Simulation summary

β-Nb2C [P-31m], neutral Nb vacancy | r2SCAN with the RPA's correction | RPA-corrected vacancy formation energy of the least electronegative element: 5.20 eV
cubic GeSi$_{7}$ [#215], neutral vacancy on the Si sublattice ($\mathrm{V_{Si}}$) | r2SCAN with the RPA's correction | RPA-corrected vacancy formation energy of the least electronegative element: 4.04 eV